Computed values

Task: estimate the DFT (r2SCAN) result for a vacant O site near the interface of orthorhombic-phase HfO₂(100) on amorphous SiO₂ (5.0 Å into the amorphous SiO2 from interface 1, total charge 0, reaction: Si-Si + a free H atom → Si• + H-Si, or a bridge of H) (remark: one path at one site in one model; an end point may not be fully relaxed; may include a change elsewhere in the stack; not checked against measurements).
Answer: TS energy relative to the neutral site and a gas-phase H atom -0.06 eV and E_FS relative to neutral site + free H atom -1.51 eV